Cu2AuAl (P4/nmm)
functional: r2SCAN
density: 10.73 g/cm³
energy above competing phases: 18 meV/atom
cohesive energy: 3.92 eV/atom
states at Fermi level: 0.25 per eV per atom